Calculated properties

LDA run on cubic NbAl12(001) surface (Im-3), slab thickness = 3.8 Å finished: work function = 4.17 eV
LDA run on monoclinic NbMoSe4 (Cm), free-standing 2D crystal, 1L finished: work function = 5.76 eV
PBEsol run on A15 Mo3Pt (Pm-3n), neutral Pt vacancy, 32-atom cell finished: average nearest-neighbor outward relaxation at the defect site = -0.067 Å, maximum host-atom displacement = 0.067 Å
PBE run on rhombohedral Y2Sc2InN5 (R3m), neutral Sc-on-Y antisite defect (site 2 of 2), 30-atom cell, μi = μi(pure element) (remark: doubtful: it includes the strain energy of another functional's geometry) finished: ΔEf = -0.50 eV
PBE run on monoclinic Cd4S3Se (Cm) finished: atomic volume = 26.8 Å^3/atom
B3LYP run on CdI2-type MgBr2 (P-3m1), at a (0001) biaxial strain of -0.5% finished: calculated max. energy gap near EF = 6.058 eV, calculated gap between the highest occupied and lowest unoccupied levels = 6.058 eV [measured: unstrained MgBr2 (P-3m1): band gap 8.2 eV]
MACE-MPA-0+D3(BJ) (machine-learned potential) run on tetragonal Ga5P3As2 (I-4m2) finished: heat of formation = -0.37 eV per atom
SCAN run on marcasite-type RuAs2, neutral As-on-Ru antisite defect, 24-atom cell, Ru-rich growth conditions (remark: doubtful: it includes the strain energy of another functional's geometry) finished: ΔEf = 4.93 eV
HSE06@PBE run on 6H-ZnS (P63mc), (10-10) surface, 7.7 Å film finished: CBM depth below vacuum = 3.77 eV [measured: ZnS (cubic, F-43m): electron affinity 3.9 eV (298 K)]
PBE run on orthorhombic TiS2(010) surface (Pca2_1), slab thickness = 11.8 Å finished: surface formation energy = 0.27 J m-2
PBE run on LaSb2 (Cmce) (remark: doubtful) finished: density of states N(E) averaged over approximately EF ± 0.4 eV = 0.436 states/eV per atom
PBEsol run on monoclinic TiMoAl6 (C2/m), substitutional Cd on the Al site (next to 8 Al, 3 Mo and 1 Ti), 1 of 18 replaced finished: substitution energy E_sub = 0.89 eV